First-principles data

[DFT-PBE] Ti3Co3SiGe2 (space group P-6, no. 174): mean density of states in a window of roughly ±0.4 eV centred on E_F = 0.767 states/eV per atom, spin polarization near E_F = 3.21 %, largest local magnetic moment (spin contribution) = 0.173 Bohr magnetons
[DFT-PBEsol] MoNiCuAl (space group Pmmm, no. 47), gallium at the aluminum position (Ga_Al), 25% Ga-doped: mean density of states in a window of roughly ±0.4 eV centred on E_F = 0.960 states/eV per atom
[DFT-PBEsol] Be2Ir4GaAl (space group R-3m, no. 166) (remark: doubtful: the average over energy may be far from the value at the Fermi level itself, and can even change the other way): mean density of states in a window of roughly ±0.4 eV centred on E_F = 0.305 states/eV per atom
[DFT-PBEsol] RuPt3 (space group Pm-3m, no. 221): mean density of states in a window of roughly ±0.4 eV centred on E_F = 1.418 states/eV per atom, intraband plasma frequency ω_p (isotropic average) = 7.650 eV, ρ_0λ averaged over transport directions = 4.345 10⁻¹⁶ Ω m², enthalpy of mixing ΔH_mix with respect to pure Fm-3m platinum and Fm-3m ruthenium = 34.55 meV per atom
[DFT-PBE] Co2Cu (space group P-3m1, no. 164), zinc at the cobalt position (Zn_Co), site fraction 1/18: mean density of states in a window of roughly ±0.4 eV centred on E_F = 0.846 states/eV per atom, spin polarization near E_F = -55.92 %, net spin magnetic moment per cell = 26.27 Bohr magnetons, largest local magnetic moment (spin contribution) = 1.565 Bohr magnetons
[DFT (LDA)] Pt3PdGe2Si2 (space group Pm, no. 6), gallium at the germanium position (Ga_Ge) (site 2 of 2), 12.5% Ga-doped: mean density of states in a window of roughly ±0.4 eV centred on E_F = 0.257 states/eV per atom
[DFT-PBEsol] CaIn2Si2 (space group P2), Sb substituting for Si (5-fold site), 1 in 12: mean density of states in a window of roughly ±0.4 eV centred on E_F = 0.209 states/eV per atom
[DFT-PBEsol] Pt6SiGe2 (space group P-6, no. 174): mean density of states in a window of roughly ±0.4 eV centred on E_F = 0.212 states/eV per atom
[vdW-DF-cx] KWN2F (space group Pmmm, no. 47), oxygen at the fluorine position (O_F), site fraction 1/6: mean density of states in a window of roughly ±0.4 eV centred on E_F = 0.266 states/eV per atom
[DFT-PBE] SiSn (space group R3m, no. 160): mean density of states in a window of roughly ±0.4 eV centred on E_F = 0.131 states/eV per atom
[DFT-PBEsol] Li3Mg2 (space group P3m1): mean density of states in a window of roughly ±0.4 eV centred on E_F = 0.453 states/eV per atom
[r2SCAN+rVV10] TaW2MoS8 (space group Pmm2, no. 25): mean density of states in a window of roughly ±0.4 eV centred on E_F = 0.201 states/eV per atom